First-principles data

When AlLaPbS₄ [No. 4] is calculated with at 0 K, r²SCAN, the largest linear electro-optic coefficient at constant strain is 9.62 pm/V, the maximum clamped electro-optic figure of merit n³r is 154.7 pm/V and the maximum ratio of clamped n³r to the dielectric constant in the field direction is 6.29 pm/V. When WPb₂O₅ [No. 9] is calculated with at 0 K, r²SCAN, the largest linear electro-optic coefficient at constant strain is 12.72 pm/V, the maximum clamped electro-optic figure of merit n³r is 211.7 pm/V and the maximum ratio of clamped n³r to the dielectric constant in the field direction is 3.41 pm/V. When Ti₄CaBa₃O₁₂ [No. 38] is calculated with at 0 K, r²SCAN, the largest linear electro-optic coefficient at constant strain is 79.77 pm/V, the maximum clamped electro-optic figure of merit n³r is 924.5 pm/V and the maximum ratio of clamped n³r to the dielectric constant in the field direction is 9.91 pm/V. When KRbTeSe₂ [No. 36] is calculated with at 0 K, r²SCAN, the largest linear electro-optic coefficient at constant strain is 61.59 pm/V, the maximum ratio of clamped n³r to the dielectric constant in the field direction is 107.7 pm/V and the maximum clamped electro-optic figure of merit n³r is 1337.3 pm/V. When Ti₂LaLiO₆ [No. 146] is calculated with at 0 K, r²SCAN+rVV10, the largest linear electro-optic coefficient at constant strain is 29.09 pm/V, the maximum clamped electro-optic figure of merit n³r is 354.6 pm/V and the maximum ratio of clamped n³r to the dielectric constant in the field direction is 7.91 pm/V. When HgLiCsS₂ [No. 119] is calculated with at 0 K, r²SCAN+rVV10, the largest linear electro-optic coefficient at constant strain is 5.68 pm/V, the maximum clamped electro-optic figure of merit n³r is 62.3 pm/V and the maximum clamped electro-optic figure of merit n³r/ε (ε along the field) is 5.37 pm/V. We ran at 0 K, r²SCAN on KLiAl2Te4 [I-4] and found that its largest linear electro-optic coefficient at constant strain is 1.95 pm/V, its maximum clamped electro-optic figure of merit n³r is 24.2 pm/V and its maximum ratio of clamped n³r to the dielectric constant in the field direction is 2.55 pm/V. We ran at 0 K, r²SCAN+rVV10 on SrNaAs [No. 189] and found that its largest linear electro-optic coefficient at constant strain is 2.26 pm/V, its maximum clamped electro-optic figure of merit n³r is 44.6 pm/V and its maximum ratio of clamped n³r to the dielectric constant in the field direction is 2.92 pm/V. When rhombohedral BaBiO3 [R-3] is calculated with at 0 K, the Pockels tensor, the largest linear electro-optic coefficient at constant strain is 0.00 pm/V, the maximum clamped electro-optic figure of merit n³r/ε (ε along the field) is 0.00 pm/V and the maximum clamped electro-optic figure of merit n³r is 0.00 pm/V. When Nb₄Na₂O₁₁ [No. 35] is calculated with at 0 K, r²SCAN, the largest linear electro-optic coefficient at constant strain is 42.04 pm/V, the maximum clamped electro-optic figure of merit n³r is 468.2 pm/V and the maximum clamped electro-optic figure of merit n³r/ε (ε along the field) is 14.83 pm/V. When RbF·H₂O [No. 62] is calculated with at 0 K, the Pockels tensor, the largest linear electro-optic coefficient at constant strain is 0.00 pm/V, the maximum ratio of clamped n³r to the dielectric constant in the field direction is 0.00 pm/V and the maximum clamped electro-optic figure of merit n³r is 0.0 pm/V. When Nb₂CsHO₅ [No. 33] is calculated with at 0 K, r²SCAN, the largest linear electro-optic coefficient at constant strain is 36.49 pm/V, the maximum clamped electro-optic figure of merit n³r is 369.3 pm/V and the maximum ratio of clamped n³r to the dielectric constant in the field direction is 5.92 pm/V. When wurtzite BN is calculated with at 0 K, r²SCAN, the largest linear electro-optic coefficient at constant strain is 0.39 pm/V, the maximum clamped electro-optic figure of merit n³r is 3.8 pm/V and the maximum clamped electro-optic figure of merit n³r/ε (ε along the field) is 0.53 pm/V. When KCsCl₂F₂ [No. 107] is calculated with at 0 K, r²SCAN, the largest linear electro-optic coefficient at constant strain is 12.40 pm/V, the maximum clamped electro-optic figure of merit n³r is 73.4 pm/V and the maximum clamped electro-optic figure of merit n³r/ε (ε along the field) is 7.76 pm/V. When VSrSbO₆ [No. 149] is calculated with at 0 K, r²SCAN, the largest linear electro-optic coefficient at constant strain is 7.05 pm/V, the maximum clamped electro-optic figure of merit n³r is 76.6 pm/V and the maximum ratio of clamped n³r to the dielectric constant in the field direction is 3.49 pm/V. When VO₂F [No. 33] is calculated with at 0 K, r²SCAN, the largest linear electro-optic coefficient at constant strain is 14.76 pm/V, the maximum ratio of clamped n³r to the dielectric constant in the field direction is 15.17 pm/V and the maximum clamped electro-optic figure of merit n³r is 120.7 pm/V. When GaScO₃ [No. 161] is calculated with at 0 K, r²SCAN, the largest linear electro-optic coefficient at constant strain is 2.40 pm/V, the maximum clamped electro-optic figure of merit n³r is 20.2 pm/V and the maximum ratio of clamped n³r to the dielectric constant in the field direction is 1.04 pm/V. When Te2SeO7 [Pmn21] is calculated with at 0 K, r²SCAN+rVV10, the largest linear electro-optic coefficient at constant strain is 6.58 pm/V, the maximum clamped electro-optic figure of merit n³r is 52.9 pm/V and the maximum clamped electro-optic figure of merit n³r/ε (ε along the field) is 3.49 pm/V. We ran at 0 K, r²SCAN on NaRbGe₂I₆ [No. 146] and found that its largest linear electro-optic coefficient at constant strain is 33.58 pm/V, its maximum clamped electro-optic figure of merit n³r is 321.9 pm/V and its maximum clamped electro-optic figure of merit n³r/ε (ε along the field) is 35.09 pm/V. When MoO₃·2H₂O [No. 4] is calculated with at 0 K, r²SCAN+rVV10, the largest linear electro-optic coefficient at constant strain is 30.22 pm/V, the maximum clamped electro-optic figure of merit n³r is 250.9 pm/V and the maximum clamped electro-optic figure of merit n³r/ε (ε along the field) is 16.76 pm/V. When W₂InRbO₈ [No. 164] is calculated with at 0 K, the Pockels tensor, the largest linear electro-optic coefficient at constant strain is 0.00 pm/V, the maximum ratio of clamped n³r to the dielectric constant in the field direction is 0.00 pm/V and the maximum clamped electro-optic figure of merit n³r is 0.0 pm/V. When CsOH [No. 36] is calculated with at 0 K, r²SCAN, the largest linear electro-optic coefficient at constant strain is 2.89 pm/V, the maximum clamped electro-optic figure of merit n³r is 13.5 pm/V and the maximum clamped electro-optic figure of merit n³r/ε (ε along the field) is 1.11 pm/V.